With HSE06 hybrid DFT, we obtain for tungsten incorporated on the hafnium sublattice in ZrHfO4 [Pc] (polar orthorhombic phase, Hf and Zr in alternate (001) planes, charge 0, spin 1, about C1 symmetry, nucleus: W with 7 O at 2.03 to 2.26 Å, part of the defect and with the most spin) (remark: transition-metal guests' couplings missed their lab check; the orbital term is left out, and may be large; the isotropic part lacks core polarization; in a test radical the isotropic part was over 25% off the all-electron value) an axial ¹⁸³W hyperfine coupling b (A∥ = a + 2b) of 9.07 MHz.